[GGA-PBEsol] SrTlAlSe4 (P4/nbm) (remark: doubtful: the gap is so narrow that the bands may be inverted): mean electron mass = 0.14 electron masses
[GFN1-xTB (tight binding)] Si4Ge3Sn (Pmm2, orthorhombic), ε_biax = +4.5% in the (010) plane, all other strains zero: calculated smallest direct gap = 0.268 eV
[DD-RSH-CAM] Cs3InF6 (I4/mmm): calculated smallest direct gap = 10.92 eV, median energy of the optical transitions = 19.04 eV
[HSE06+D3(BJ)] Ga4Al4TeSe7 (P3m1), +0.75% biaxial strain in the (0001) plane: calculated band gap = 1.50 eV
[GGA-PBEsol] Au9In3Bi2Sb (R3, rhombohedral): volume = 22.2 Å³ per atom
[GGA-PBEsol] ZnAl2HfN4 (I-42m, tetragonal): elastic constant C33 = 265.8 GPa, elastic constant C44 = 95.74 GPa, Poisson's ratio (Hill average) = 0.322, longitudinal speed of sound in a polycrystal = 6.666 km/s, transverse speed of sound in a polycrystal = 3.418 km/s, elastic Debye temperature = 500.8 K
[HSE06] Y2SnTe4 (Cm, monoclinic), at a pressure of 1.5 GPa: longest distance from Y to its first shell of neighbours = 3.135 Å, change in volume = -4.277 %
[LDA] PtAg3Cu4 (Pmm2, orthorhombic), (100) in-plane biaxial strain of +1.5%: density of states within about 0.2 eV of the Fermi level = 0.246 states/eV per atom